DFT results

r2SCAN+rVV10 predicts that the band of the antisymmetric deformation of GeH3 bonded to Ge (2 modes per cell) at the reacting site after the step GeH4(g) → GeH3* + H* (at neighbouring atoms of two dimers in one row (bare Ge and bare Ge)) on clean Si(001)-2×1 (2.4 nm² cell) (remark: not checked against measurements; this method's intensities are noisy on Si and Ge, and weak ones by twofold or more; the product may have lower forms) has an IR band intensity per simulation cell (electric field along the surface normal) of 0.1 km/mol.
PBEsol predicts that the band of the umbrella of CH3 bonded to Si (3 modes per cell) at the reacting site after the step O-H* + SiMe3(OEt) → O-SiMe3* + EtOH on a-SiO2 surface at a coverage of 4.1 OH/nm² (1.5 nm² cell) (remark: not checked against measurements; one small patch, and a learned potential made the glass; the product may have lower forms) has an IR band intensity per simulation cell (electric field along the surface normal) of 29 km/mol.